Mn2Cu4InAl in R-3m by r2SCAN => magnetization M 0.98 Bohr magnetons per atom
YAlC in Cmcm by PBEsol => 300 K nanowire resistivity for a square cross section 8 nm on a side 39.7 μΩ cm